Computed values

When YMgZn₁₁ [No. 12] (middle pair) is calculated with r2SCAN, the shortest distance between the two Mg atoms is 3.654 Å.
When Na₉Li₆Mg [No. 221] (far pair) is calculated with PBEsol, the shortest distance between the two Mg atoms is 7.767 Å.